Computed values

Crystal; Space group; Case; Method; Remark; Result; lab value
Zr2VSe6; -; Br_{Se} center in a sheet, 1 out of 24; PBEsol; -; E_vac − EF 5.46 eV; -
orthorhombic ordered Rb0.5Na0.5Mg0.5Cd0.5Bi; Pmm2; -; PBEsol; -; bulk modulus B 17 GPa; -
rock salt scandium monosulfide; -; Sn_{Sc} center, 1 out of 16; HSE06; -; substitutional energy 4.58 eV; -
monoclinic ordered Ga0.5Al0.5As0.25Sb0.75 (010) surface; Cm; 6.4 Å thin film; r2SCAN; -; electron affinity 4.77 eV; -
tetragonal ordered Al0.5In0.5N; P4/mmm; -; PBEsol; -; "Voigt–Reuss–Hill shear modulus 136.7 GPa; VRH-averaged elastic modulus E 337.4 GPa; excess enthalpy over a mechanical mixture of Fm-3m InN and Fm-3m AlN 285.7 meV/atom; VRH Poisson's ratio 0.234; polycrystalline longitudinal sound velocity 7.742 km s⁻¹; polycrystalline transverse sound velocity 4.559 km s⁻¹"; -
monoclinic Zn2SnSe2S2; P2; -; PBEsol; -; heat of formation -0.54 eV per atom; -
trigonal Mg4Pd2Ag3; P-3m1; Zn_{Mg} center (next to 7 Ag, 4 Mg and 3 Pd), 1 out of 16; r2SCAN; -; substitutional energy 0.27 eV; -
orthorhombic VSe2 (vanadium diselenide); Cmce; -; v2-sregTM; -; "density of states N(E) averaged over approximately EF ± 0.4 eV 0.347 states/eV per atom; spin polarization around the Fermi energy -25.02 %; maximum site-projected spin moment 1.017 μ_B"; -
tetragonal YCoBN; P4/nmm; Co_{Y}^{×} center, simulation box of 32 atoms; HSE06; -; "density of states N(E) averaged over approximately EF ± 0.4 eV 0.162 states/eV per atom; spin polarization around the Fermi energy 28.26 %; net μ_spin per cell 7.029 μ_B; maximum site-projected spin moment 2.223 μ_B"; -
hexagonal Y3NiAlS7; P63; Cl_{S} center (site 3 of 3), 1 out of 14; r2SCAN; -; "length of lattice vector a 9.568 Å; lattice parameter c 6.169 Å; mean dopant–neighbour distance over the 5 closest atoms 2.896 Å; per-atom volume change ΔV/V0 0.359 %"; -
orthorhombic CaY5Ag3; Amm2; -; HSE06; -; calculated band gap 0.00 eV; -
tetragonal Zr2Ti2CrN5; I4mm; V_{Ti}^{×} center (site 1 of 2), simulation box of 50 atoms; HLE17; not the ground state; "density of states N(E) averaged over approximately EF ± 0.4 eV 0.362 states/eV per atom; spin polarization around the Fermi energy 10.82 %; maximum site-projected spin moment 3.428 μ_B"; -
NaCl-type cadmium sulphide; -; -; HSE06; -; "calculated widest band gap in the vicinity of the Fermi level 1.177 eV; calculated energy gap between occupied and unoccupied states 1.177 eV"; CdS (P63mc): band gap = 2.4 eV (295 K)
monoclinic ordered Ga0.5Al1.5NP; Cm; C_{N} center (next to 3 Al and 1 Ga), 1 out of 8; PBEsol; -; substitutional energy 1.93 eV; -
CoGa3; P42/mnm; (100) surface, 12.4 Å film; PBEsol; -; surface formation energy 1.77 J/m²; -
hexagonal Ca3NiAl3Si2 (10-10) surface; P-62m; 17.7 Å thin film; PET-OMat-S (machine-learned potential); -; surface formation energy 0.99 J/m²; -
tetragonal RbBe4As3; P4/mmm; Be_{As}^{×} center (8-fold site), 64-atom host supercell, chemical potentials taken from the elemental phases; PBEsol; doubtful; E_form 1.99 eV; -
cubic UCu5; F-43m; V_{Cu}^{×} center (16-fold site), simulation box of 24 atoms; HSE06; doubtful: the cells may be in different spin or electronic states, so their differences needn't come from the stated change; net μ_spin per cell 10.76 μ_B; -
orthorhombic YVO4 (yttrium orthovanadate); Cmcm; Pb_{Y} center, 1 out of 6; PBEsol+U; -; "net μ_spin per cell 0.999 μ_B; maximum site-projected spin moment 0.226 μ_B"; -
orthorhombic YNiGeSi (001) surface; Cmcm; 6.0 Å thin film; PBEsol; -; density of states N(E) averaged over approximately EF ± 0.2 eV 0.801 states/eV per atom; -
monoclinic ordered PtSe1.5Te0.25S0.25; Cm; -; MS-PBEl; -; density of states N(E) averaged over approximately EF ± 0.4 eV 0.274 states/eV per atom; -
tetragonal RuO2 (ruthenium(IV) oxide); P42/mnm; Br_{O} center, 1 out of 16; PBEsol; -; density of states N(E) averaged over approximately EF ± 0.4 eV 0.648 states/eV per atom; -
orthorhombic ordered In0.5Sc0.5N; Pmc21; V_{In}^{×} center, simulation box of 32 atoms; PBEsol; -; "net μ_spin per cell 3.001 μ_B; maximum site-projected spin moment 0.422 μ_B"; -
trigonal ZrNbMn4 (10-10) surface; P-3m1; 4.2 Å thin film; PBEsol; -; E_vac − EF 3.87 eV; -
monoclinic SiWO5; C2/c; Ge_{Si} center, 1 out of 4; LDA; -; "calculated widest band gap in the vicinity of the Fermi level 2.467 eV; calculated energy gap between occupied and unoccupied states 2.467 eV"; -
Cu2Ag2TiTe4; C2; -; PBEsol; -; heat of formation -0.25 eV per atom; -
tetragonal FrAlGe; P4/nmm; -; PET-MAD-S 1.6 (machine-learned potential); doubtful: it relaxed to a cell whose proportions differ from the given one's by over 8%; heat of formation -0.25 eV per atom; -
YMn2GeSi; -; slab cut parallel to the (100) plane, approximately 8 Å thick, with Re on the outermost Mn sites; LDA; -; E_vac − EF 4.64 eV; -
monoclinic Hf4NbS10; C2/m; isolated sheet, 2-layer; r2SCAN+D3(BJ); -; density of states N(E) averaged over approximately EF ± 0.2 eV 0.302 states/eV per atom; -
L10 NiFe (110) surface; -; 5.2 Å thin film; r2SCAN+rVV10; -; total magnetic moment per atom 1.83 μB/atom; -
Cu3Sn; -; (0001) film, about 8 Å thick, with In for the outermost Sn; AM05; -; E_vac − EF 4.45 eV; -
La2Pd2Ge; -; (100) film, about 11 Å thick (on the ordered crystal's own axes); rev-vdW-DF2; -; density of states N(E) averaged over approximately EF ± 0.2 eV 0.529 states/eV per atom; -